MgTlBi (100) (Pnma)
functional: RPBE
adsorption energy of atomic chlorine at the GGA-RPBE level: -1.03 eV

CoNiBe<sub>2</sub> (110) (Fm-3m)
functional: RPBE
adsorption energy of atomic chlorine at the GGA-RPBE level: -1.25 eV
OH adsorption energy (RPBE): -0.85 eV
RPBE-calculated ΔE<sub>ads</sub>(Cl) − ΔE<sub>ads</sub>(OH): -0.40 eV